HSE run on N_O defect in amorphous InGaZnO4 with a low mass density of 5.24 g cm⁻³, O site, d(O–Ga) = 1.84, 1.84 Å and d(O–Zn) = 2.04 Å in the pristine structure, E_F = E_CBM, chemical potentials from ½N2 and ½O2 (remark: a learned potential made the glass; not checked against measurements, and a related check on crystals missed; one site in one model) finished: ΔE_f (charge +1) = 5.48 eV, ΔE_f (charge -1) = 3.93 eV